## monoclinic Rh6PtGa in C2/m, #12
r²SCAN results
volume: 14 Å³/atom

## BaHoAgSe3 in Cmcm
r2SCAN+rVV10 results
mean Bader charge (Ag): 0.12 e
mean Bader charge (Ba): 1.46 e
mean Bader charge (Ho): 1.89 e
mean Bader charge (Se): -1.16 e

## tetragonal Sr2MgPd4Bi3 in P-4m2, #115
r2SCAN+rVV10 results
width of hyperbolic range: 0.00 eV
mean interband ε2 from 800 to 2500 nm: 29

## rhombohedral Hf3Co7Ni2 in R-3m, #166
r²SCAN results
energy of formation: -0.2 eV/atom